| Compound | Symmetry | System | Functional | Remark | Result | observed |
|---|---|---|---|---|---|---|
| B2 AlNi | #221 | Cr(Ni) center, with 25% chromium | DFT-PBEsol | - | cell length a 2.883 Å; avg. dopant–NN distance (8 neighbors) 2.497 Å; change in average atomic volume 2.115 % | - |
| Al4C6HfZr2 | #160 | Cd(Al) center (site 2 of 4), 1/16 substitution | DFT (r2SCAN) | - | cell length a 3.340 Å; unit-cell edge length c 49.43 Å; avg. dopant–NN distance (4 neighbors) 2.248 Å; change in average atomic volume 1.277 % | - |
| Cd3HgMg2Te6 | #115 | In(Mg) center, 1/8 substitution | DFT (r2SCAN) | - | cell length a 4.658 Å; unit-cell edge length c 19.46 Å; avg. dopant–NN distance (4 neighbors) 2.895 Å; change in average atomic volume 1.036 % | - |
| MoN2Ta | #187 | - | DFT (r2SCAN) | - | cell length a 2.880 Å; unit-cell edge length c 11.54 Å; theoretical density 12.22 g cm⁻³; average distance from each atom to its closest neighbor 2.192 Å; closest atom–atom distance 2.175 Å | - |
| AlGaPSb | #115 | - | DFT (r2SCAN) | - | cell length a 4.103 Å; unit-cell edge length c 11.64 Å | - |
| GePdS | #29 | As(Ge) center, 1/8 substitution | DFT (r2SCAN) | - | cell length a 5.920 Å; lattice parameter b 5.972 Å; unit-cell edge length c 5.891 Å; avg. dopant–NN distance (4 neighbors) 2.430 Å; change in average atomic volume 0.566 % | - |
| AlMn | #221 | - | DFT-PBEsol | - | cell length a 2.913 Å | a = 2.98 Å (CsCl type) |
| ordered PdGa0.25Al0.75 | #146 | - | DFT (r2SCAN) | - | cell length a 6.891 Å; unit-cell edge length c 8.437 Å | - |
| Pb2SnSSe2 | P-3m1 | - | DFT (r2SCAN) | - | cell length a 4.284 Å; unit-cell edge length c 10.49 Å; theoretical density 7.198 g cm⁻³; average distance from each atom to its closest neighbor 3.005 Å; closest atom–atom distance 2.997 Å | - |
| LiInPb2O6 | R3 | - | DFT (r2SCAN) | - | cell length a 5.512 Å; unit-cell edge length c 14.61 Å | - |
| Co4Pt5Zn | #123 | Fe(Pt) center (site 1 of 3), with 5% iron | DFT-PBEsol | - | cell length a 2.691 Å; unit-cell edge length c 18.06 Å; avg. dopant–NN distance (12 neighbors) 2.571 Å; change in average atomic volume -0.670 % | - |
| OTi3Zn | #63 | - | DFT (r2SCAN) | - | cell length a 3.077 Å; lattice parameter b 10.46 Å; unit-cell edge length c 8.320 Å | - |
| As5In6P | #146 | Sn(As) center (site 2 of 3), 1/20 substitution | DFT (r2SCAN) | - | cell length a 7.443 Å; unit-cell edge length c 21.20 Å; avg. dopant–NN distance (4 neighbors) 2.745 Å; change in average atomic volume 0.953 % | - |
| Fe9Ni2Pt | #123 | - | DFT-PBEsol | - | cell length a 3.893 Å; unit-cell edge length c 9.160 Å | - |
| VNi7 | Fm-3m | Cr substituting for V, 1 in 4 | DFT (r2SCAN) | doubtful | cell length a 7.008 Å; avg. dopant–NN distance (12 neighbors) 2.505 Å; change in average atomic volume 0.330 % | - |
| ordered WS0.5Te1.5 | #31 | - | r2SCAN+rVV10 | - | cell length a 3.436 Å; lattice parameter b 14.19 Å; unit-cell edge length c 5.922 Å | - |